DFT results

Formula & Symmetry & System & Functional & Remark & Surface energy [J/m²] \\
\hline
ZrCu$_2$Si$_2$(100) slab & I4/mmm & 5.6 Å slab & r²SCAN+SOC & doubtful: it includes the strain energy of another functional's geometry & 1.87 \\
PtGeTe & Pca21 & (010) surface, 18.9 Å film & PBEsol & - & 0.74 \\
YInSe$_3$(11$\bar{2}$0) slab & R3c & 14.1 Å slab & r2SCAN & doubtful: it includes the strain energy of another functional's geometry & 0.53 \\
Sr$_2$Ni$_3$(110) slab & Cmce & 4.5 Å slab & HSE06 & doubtful: it includes the strain energy of another functional's geometry & 0.64 \\
Ba$_2$HgSbBi(100) slab & Cmc2$_1$ & 7.4 Å slab & r2SCAN & - & 0.57 \\
Pb$_2$CdSeTe$_2$(11$\bar{2}$0) slab & P3m1 & 4.4 Å slab & HSE06 & - & 0.11 \\
Au$_4$Cu$_2$Zn$_3$(010) slab & C2/m & 3.8 Å slab & HISS & doubtful: it includes the strain energy of another functional's geometry & 1.20 \\
Rb3Na2AuSb2 & R-3m & (10-10) surface, 8.3 Å film & r²SCAN+D4 & - & 0.53 \\
Sr$_2$PtH$_6$(110) slab & Cmce & 7.7 Å slab & PET-MAD-S 1.6 (machine-learned potential) & - & 0.68 \\
VNiGa(10$\bar{1}$0) slab & P6$_3$/mmc & 10.7 Å slab & HSE06 & doubtful: it includes the strain energy of another functional's geometry & 2.15 \\
NaGeP(11$\bar{2}$0) slab & P6$_3$mc & 3.6 Å slab & HISS & doubtful: it includes the strain energy of another functional's geometry & 0.54 \\
NbPt$_2$(110) slab & I4/mmm & 4.8 Å slab & r2SCAN & - & 1.79 \\